Q: What does GGA-PBEsol give for the (0 0 1) surface of pyrite-type PdSe2 (slab thickness = 6.2 Å)?
A: The E_surf is 0.32 J/m2.

Q: What does DFT-LDA give for the (1 0 0) surface of NiAl2 (#12) (slab thickness = 12.6 Å)?
A: The density of states within about 0.2 eV of the Fermi energy is 0.460 states/eV per atom.

Task: estimate the PBE+D3(BJ) result for O-site N in α-quartz GeO2 (#152) (16.7% N substitution).
Answer: total magnetization of the cell 1 μB and largest on-site spin moment 0.612 μB

Task: estimate the GGA-PBEsol result for Si2GeSn (P3m1).
Answer: unit-cell parameter a 4.061 angstrom, c 6.723 angstrom, theoretical density 4.280 g cm⁻³, avg. NN distance r_NN 2.429 angstrom and minimum pair distance r_min (H atoms omitted) 2.359 angstrom

Task: estimate the GGA-PBEsol result for Cd2HfTiO6 (#146).
Answer: V/N 11.9 Å³ per atom

Q: What does GGA-PBEsol give for the (1 1 0) surface of B1 CsF (slab thickness = 8.4 Å)?
A: The avg. NN distance r_NN is 2.790 angstrom, the vertical distance between the film's topmost and bottommost nuclei is 6.287 angstrom and the closest atom–atom distance is 2.788 angstrom.

Task: estimate the HSEsol result for Li-site Cd in LiSrTiH6 (#216) (substituted fraction x = 1/4) (remark: doubtful).
Answer: calculated largest spacing between adjacent energy levels near the Fermi level 1.305 eV

Q: What does GGA-PBEsol give for P-site S in In3NPAs (#156) (substituted fraction x = 1/4)?
A: The density of states within about 0.4 eV of the Fermi energy is 0.122 states/eV per atom.